Relaxed structures from a DFT study of Ga on As's site next to Si on As's site in GaAs (F-43m)

They can include metastable forms and reference structures, such as a clean host or a free molecule. Learned potentials proposed many of the starting structures, and made any amorphous part.

A periodic cell (As126Ga129Si, charge -1), relaxed in r2SCAN:
256
Lattice="-11.3357 11.3357 11.3357 11.3357 -11.3357 11.3357 11.3357 11.3357 -11.3357" pbc="T T T"
Ga 11.339 8.522 -8.514
As 12.753 7.1 -7.09
As 9.877 9.892 -7.087
Ga 11.339 5.681 -5.675
Ga 8.477 8.485 -5.673
Ga 8.465 14.163 -5.635
As 7.091 4.253 -4.255
As 12.755 4.259 -4.256
As 9.919 7.094 -4.257
As 4.243 7.076 -4.241
As 7.077 9.915 -4.247
As 9.877 12.755 -4.224
As 7.059 15.596 -4.237
Ga 11.344 8.545 -2.878
Ga 5.676 2.838 -2.832
Ga 11.339 2.84 -2.84
Ga 16.999 2.837 -2.838
Ga 2.838 5.655 -2.809
Ga 8.505 5.675 -2.837
Ga 14.171 5.683 -2.844
Ga 5.663 8.498 -2.83
Ga 2.832 11.327 -2.826
Ga 8.477 11.341 -2.817
Ga 5.654 14.169 -2.823
As 1.436 1.411 -1.413
As 12.751 1.421 -1.419
As 4.257 4.232 -1.41
As 9.924 4.256 -1.422
As 15.583 4.258 -1.422
As 1.406 7.035 -1.367
As 7.085 7.084 -1.416
As 12.75 7.109 -1.441
As 4.243 9.908 -1.408
As 9.919 9.925 -1.426
As 1.416 12.748 -1.411
As 7.064 12.754 -1.401
As 4.243 15.588 -1.411
Ga 11.335 0.002 0
Ga 2.832 2.833 0.042
Ga 8.505 2.84 -0.002
Ga 14.166 2.839 -0.003
Ga 19.825 2.825 -0.01
Ga 5.662 5.665 0.003
Ga 11.338 5.683 -0.016
Ga 2.838 8.477 0.013
Ga 8.505 8.504 -0.007
Ga 0.003 11.326 0.008
Ga 5.656 11.331 0.01
Ga 2.829 14.169 0.006
Ga 0.001 17.005 0.003
Ga 2.834 19.821 -0.021
Ga 0.026 5.565 0.103
As 12.749 -1.412 1.424
As 4.313 1.393 1.367
As 9.92 1.418 1.417
As 15.579 1.419 1.416
As 21.227 1.372 1.422
As 18.421 4.246 1.422
As 7.089 4.251 1.416
As 12.75 4.258 1.41
As -1.412 7.067 1.425
As 4.257 7.078 1.436
As 9.924 7.09 1.412
As 1.418 9.906 1.422
As 7.091 9.922 1.415
As -1.412 12.749 1.421
As 4.244 12.752 1.425
As 1.418 15.591 1.422
As -1.417 18.423 1.418
Si 1.499 4.183 1.485
Ga -0.135 2.96 2.707
Ga 5.677 -2.831 2.837
Ga 11.336 -2.837 2.839
Ga 8.502 0 2.838
Ga 14.166 0.001 2.839
Ga 19.8 -0.033 2.841
Ga 2.824 0.053 2.774
Ga 5.657 2.835 2.832
Ga 11.334 2.835 2.832
Ga 16.997 2.832 2.836
Ga 2.832 5.625 2.834
Ga 8.505 5.67 2.828
Ga 14.166 5.671 2.829
Ga 0.006 8.484 2.846
Ga 5.676 8.5 2.83
Ga 11.339 8.508 2.828
Ga -2.834 11.332 2.834
Ga 2.832 11.328 2.837
Ga 8.506 11.34 2.83
Ga 0.003 14.172 2.836
Ga 5.667 14.171 2.836
Ga 2.835 17.015 2.835
As 4.253 -1.4 4.213
As 7.087 1.419 4.249
As 15.579 4.251 4.249
As 7.115 7.108 4.25
As 12.751 7.086 4.247
As -1.415 9.915 4.248
As 9.931 9.931 4.248
As -4.249 12.753 4.25
As 1.421 12.752 4.25
As -1.414 15.591 4.249
As 12.751 -4.257 4.256
As 9.92 -1.421 4.256
As 15.579 -1.422 4.255
Ga 1.552 1.38 4.288
As 12.748 1.412 4.256
As 18.406 1.413 4.255
As -1.444 4.246 4.296
As 4.313 4.301 4.274
As 9.92 4.251 4.25
As 1.436 7.08 4.257
As 4.255 9.915 4.251
As 7.086 12.754 4.251
As 4.251 15.592 4.251
Ga -0.092 0.12 5.548
Ga 2.829 -2.788 5.646
Ga 2.824 2.894 5.615
Ga 5.665 -5.657 5.669
Ga 11.339 -5.676 5.678
Ga 8.502 -2.837 5.676
Ga 14.167 -2.842 5.676
Ga 5.65 0.009 5.658
Ga 11.336 -0.012 5.68
Ga 16.994 -0.005 5.673
Ga 8.502 2.83 5.668
Ga 14.166 2.829 5.667
Ga 0.021 5.672 5.681
Ga 5.713 5.692 5.672
Ga 11.335 5.668 5.666
Ga 16.989 5.671 5.672
Ga -2.833 8.504 5.67
Ga 2.837 8.498 5.673
Ga 8.519 8.516 5.666
Ga 14.165 8.503 5.666
Ga -5.667 11.339 5.669
Ga 0.005 11.333 5.662
Ga 5.668 11.334 5.665
Ga -2.83 14.173 5.663
Ga 2.835 14.174 5.666
As 1.383 -1.34 7.008
As 7.082 -7.081 7.086
As 12.753 -7.09 7.097
As 9.921 -4.259 7.096
As 4.241 -4.228 7.071
As 7.08 -1.412 7.079
As 12.749 -1.436 7.104
As 9.92 1.412 7.089
As 15.579 1.413 7.09
As 4.253 1.455 7.068
As 12.749 4.244 7.08
As 1.441 4.28 7.107
As 7.103 4.255 7.094
As -1.419 7.085 7.085
As 4.263 7.087 7.088
As 9.923 7.088 7.085
As 15.579 7.088 7.085
As -4.248 9.92 7.083
As 1.418 9.919 7.085
As 7.087 9.92 7.083
As -7.081 12.752 7.089
As -1.405 12.756 7.072
As 4.249 12.752 7.082
Ga 11.342 -8.514 8.52
Ga 8.505 -5.677 8.514
Ga 11.342 -2.867 8.535
Ga 5.666 -2.829 8.497
Ga 2.829 0.022 8.456
Ga 8.502 -0.009 8.504
Ga 0.003 2.846 8.482
Ga 5.677 2.831 8.499
Ga 11.336 2.829 8.505
Ga -2.836 5.669 8.504
Ga 2.834 5.689 8.518
Ga 8.512 5.667 8.507
Ga 14.165 5.659 8.494
Ga -5.667 8.502 8.5
Ga 0.001 8.501 8.501
Ga 5.669 8.503 8.501
Ga 11.337 8.502 8.502
Ga -8.498 11.331 8.505
Ga -2.816 11.338 8.488
Ga 2.829 11.337 8.5
Ga 8.503 11.333 8.5
As 9.924 -7.093 9.936
As 7.084 -4.251 9.919
As 4.241 -1.404 9.896
As 9.921 -1.428 9.927
As 1.417 1.422 9.903
As 7.094 1.415 9.923
As -1.417 4.25 9.916
As 9.925 4.248 9.925
As 4.257 4.253 9.916
As -4.25 7.085 9.92
As 1.416 7.099 9.933
As 7.086 7.084 9.918
As 12.752 7.07 9.905
As -7.073 9.915 9.917
As -1.413 9.918 9.916
As 4.243 9.918 9.916
As 9.917 9.919 9.919
As 7.073 12.744 9.914
As -4.221 12.754 9.896
Ga 5.668 -5.668 11.336
Ga 2.835 -2.824 11.32
Ga 8.505 -2.846 11.345
Ga 0.004 0.007 11.323
Ga 5.665 -0.001 11.325
Ga -2.835 2.836 11.334
Ga 2.835 2.833 11.324
Ga 8.507 2.831 11.34
Ga -5.668 5.668 11.339
Ga 0.001 5.665 11.334
Ga 5.668 5.665 11.335
Ga -2.824 8.496 11.336
Ga 2.829 8.509 11.345
Ga 8.5 8.499 11.334
Ga -11.314 11.322 11.331
Ga -5.623 11.332 11.312
Ga 5.654 11.332 11.332
As 4.247 -4.246 12.746
As 1.419 -1.412 12.745
As 7.082 -1.419 12.749
As -1.414 1.419 12.748
As 4.251 1.416 12.747
As 1.418 4.246 12.748
As -9.894 9.896 12.723
As -4.233 9.909 12.749
As 7.059 9.905 12.743
As 7.086 4.249 12.753
As -4.249 4.25 12.755
As -7.079 7.087 12.751
As -1.411 7.078 12.755
As 4.243 7.078 12.751
Ga 8.49 -5.658 14.179
Ga 5.663 -2.83 14.166
Ga 2.835 0.002 14.165
Ga 0.003 2.832 14.168
Ga 5.667 2.832 14.168
Ga -2.829 5.663 14.173
Ga 2.829 5.661 14.17
Ga 8.501 5.67 14.168
Ga 5.654 8.491 14.17
As 7.073 -4.246 15.595
As 4.25 -1.415 15.587
As 1.421 1.418 15.587
As -1.412 4.246 15.59
As 4.244 4.243 15.587
As -4.242 7.081 15.588
As 7.064 7.068 15.585
Ga 0.005 0.006 17.006
Ga -2.834 2.834 17.007
Ga 2.832 2.831 17.012
Ga 5.656 5.657 17.008
As 1.418 -1.417 18.42
As -1.415 1.42 18.424
